Calculated properties

Q: What does optPBE-vdW give for the (001) surface of Bi₂In₃La in #15 (slab thickness = 4.6 Å)?
A: The ionization potential (IP) is 4.3 eV.

Task: estimate the DFT-r2SCAN result for the (100) surface of NaRbO in #129 (slab thickness = 10.1 Å).
Answer: ionization potential (IP) 2.5 eV

Q: What does r2SCAN+D3(BJ) give for the (110) surface of NbK₃Se₂Te₂ in #42 (slab thickness = 16.2 Å)?
A: The ionization potential (IP) is 5.4 eV.

Q: What does HSEsol give for a sheet of Sb4STe5 in Cm (1 layer) (remark: doubtful)?
A: The ionization potential (IP) is 5.2 eV.

Q: What does HISS give for the (101̄0) surface of caesium magnesium bromide (CsMgBr₃) in #194 (slab thickness = 6.5 Å)?
A: The ionization potential (IP) is 7.0 eV.

Task: estimate the r2SCAN+rVV10 result for the (100) surface of NaO2Cl in C2/c (5.8 Å film).
Answer: ionization potential (IP) 5.5 eV

Task: estimate the r2SCAN+SOC result for the (001) surface of rubidium permanganate (RbMnO₄) in #62 (slab thickness = 3.8 Å).
Answer: ionization potential (IP) 7.6 eV

Q: What does DFT-HSE06 give for a 2D form of SrO₄Cl₂?
A: The ionization potential (IP) is 5.8 eV.

Q: What does DFT-HSE06 give for the (001) surface of PdRb₂H₂ in #139 (slab thickness = 6.3 Å)?
A: The ionization potential (IP) is 2.1 eV.

Q: What does DFT-r2SCAN give for the (010) surface of CaSr₅O₆ in #12 (slab thickness = 5.4 Å)?
A: The ionization potential (IP) is 2.8 eV.

Task: estimate the TPSS result for the (110) surface of Al2AsBi in I-42d (4.3 Å film).
Answer: ionization potential (IP) 5.1 eV

Q: What does TASK give for the (100) surface of AlB₅N₆ in #5 (slab thickness = 7.9 Å)?
A: The ionization potential (IP) is 7.0 eV.

Q: What does DFT-r2SCAN give for the (100) surface of perovskite LuGaO3 in Pnma (8.3 Å film)?
A: The ionization potential (IP) is 6.4 eV.

Q: What does DFT-PBEsol give for the (100) surface of Sn₂Pb₃SSe₄ in #139 (slab thickness = 8.5 Å)?
A: The ionization potential (IP) is 4.5 eV.

Task: estimate the rVV10 result for a 2D form of ordered Cd₀.₅Hg₀.₅Te in #14 (1 monolayer).
Answer: ionization potential (IP) 5.5 eV

Q: What does SCAN+rVV10 give for a 2D form of VTeSe₄?
A: The ionization potential (IP) is 5.2 eV.